Simulation summary

crystal	symmetry	functional	wavelength (dip in reflectance) [nm]	reflectance (dip in reflectance) [%]
Mn2IrGa	P4/mmm	r²SCAN	480	49
TaCo5	Cmmm	r²SCAN	620	59
AuRhV2	P4/mmm	r²SCAN	630	56
Ru5Si3	Pbam	r²SCAN	560	53
RhFe2Hf3	P4/mmm	r²SCAN	480	46
Zn2Mo	Fd-3m	r²SCAN	620	54
Zn2ScSr	P4/mmm	r²SCAN	510	50
Zn4RuSc	F-43m	r²SCAN	400	55
Al2Zn3Ba2	C2/m	r²SCAN	410	52
Y8P4Se3S	R-3m	r²SCAN	630	7
ZnCu4Sr2Si3	P-4m2	r²SCAN	400	34
Al5AgLa6	Cmmm	r²SCAN	560	56